First-principles data

formula  space group  case  method  remark  result
reconstructed m-HfO2(001) (initially bare) with 0.9 per nm² of O→2 Br substitutions  -  recoil ejection of HfBr from the surface, kick along the outward normal to the group HfBr as a whole with ligands that it shared with its neighbours, which has 4 Hf-O and 1 Hf-Br bonds to the surface and whose Hf lies 1.93 Å below the highest atom, 1.06 nm² cell at 0 K  r²SCAN  -  mean hafnium-oxygen bond length to the surface before the kick 2.04 Å; interatomic distance in the Hf–Br bond to the surface before momentum transfer 3.62 Å; intragroup Hf-Br bond length before the kick 2.53 Å; net charge of the group from Bader analysis before the impulse 1.85 e; q(Hf) of the kicked atom (Bader partitioning, before recoil) 2.47 e; mean Bader charge on the bonded Br neighbors before the kick -0.65 e
gaseous Ge(O)H2  -  name: dihydridooxogermanium  G0W0@ωB97X-D3(BJ)//ωB97X-D3(BJ)  -  EB of occupied level 1 (numbered from the HOMO, degenerate levels grouped) 10.4 eV; EB of occupied level 2 (numbered from the HOMO, degenerate levels grouped) 11.1 eV; EB of occupied level 3 (numbered from the HOMO, degenerate levels grouped) 12.4 eV; EB of occupied level 4 (numbered from the HOMO, degenerate levels grouped) 14.0 eV; EB of occupied level 5 (numbered from the HOMO, degenerate levels grouped) 18.4 eV
otherwise unpassivated InSb(110) surface  -  reaction Cl* + H* → HCl(g) (recombinative desorption) at two bonded surface atoms (In-Cl and Sb-H), slab model with a 1.80 nm² lateral cell  ωB97M-V//r2SCAN+rVV10  r2SCAN+rVV10 missed its lab check on barriers  E_act 1.47 eV; backward barrier from the adsorbed products 0.84 eV
rearranged model of free-OH-bearing amorphous SiO2 with HF adsorbed at an areal density of 0.7 nm⁻²  -  periodic surface cell, 1.45 nm² in area  rev-vdW-DF2//r2SCAN+rVV10  a rebuilt layer, which a real surface needn't reach; one patch of a glass that a learned potential made  surface-modification-induced change in vacuum level relative to the electrostatic potential at the slab center 0.08 eV
zinc-blende GaAs  F-43m  Se on As's site next to a vacancy of As, net spin 0 μB at charge 0 and 1 μB at charge -1  r²SCAN  one charge is never the lowest (negative U); the same atoms are lower as another defect; it has rearranged away from the named sites; such values missed their lab check  Franck–Condon relaxation energy in charge state -1 after a vertical transition from charge state 0 0.82 eV
Ni  Fm-3m  close-packed step with a triangular microfacet (type B) between (111) terraces, 1 ML high, unreconstructed  LDA on rescaled PBEsol geometries  not checked against measurements; fitted to a few narrow terraces  step interaction parameter A (E_int/L = A/w² for step length L and terrace width w) 127 meV Å
aqueous-phase acidic hydrolysis of the silicon–nitrogen bond by H3O⁺ in silicon nitride modeled as the SiF3-NHSiH3 cluster  -  4 additional explicit H₂O, etchant at 1 mol L⁻¹, associative reaction path  LC-ωPBE-D3(BJ)/SMD//B3LYP-D4  this method missed its lab check; no saddle was found, so a constrained structure stands in for it; probably too high, as the hydronium must stay beside the bond  ΔG‡ for Si-N bond cleavage via TS3 measured from the separated reactants at 25 °C 10.3 kJ mol⁻¹
first intermediate in the aqueous cleavage of the Si-O bond of SiF3-OSiH3 (a cluster model of SiO2) by NH2OH (by its O)  -  3 further explicit waters, etchant at 1 mol/L, associative path; at this point: adduct  ωB97M-V/SMD//B3LYP-D4  -  Si-O Wiberg bond order (bond to the leaving group) 0.72; intrinsic atomic orbital (IAO) charge on the Si center 2.03 e; intrinsic atomic orbital (IAO) charge of the departing oxygen -1.03 e